DFT (PBE) gives Si3P4 [P63/m] (at 1 GPa) a cell volume per atom of 21 Å3/atom.